{"compound": "ReYCs2N4", "space_group": "P21/m, no. 11", "method": "r²SCAN", "volume [Å³/atom]": 21.4}
{"compound": "SnIn2CaN4", "space_group": "I-42m, no. 121", "method": "r²SCAN", "formation energy [eV/atom]": -0.30}
{"compound": "BeBON", "space_group": "R3m, no. 160", "method": "HSE", "calculated least direct gap [eV]": 7.60}
{"compound": "TaPdPt2", "space_group": "Pmmn", "system": "(102) surface", "method": "r²SCAN", "work function [eV]": 5.05}